Compound & Symmetry & Functional & Longest Ge bond length in the first coordination shell [Å] \\
\hline
ordered Ge$_{0.25}$Si$_{0.75}$ & Fmm2, #42 & DFT (r2SCAN) & 2.429 \\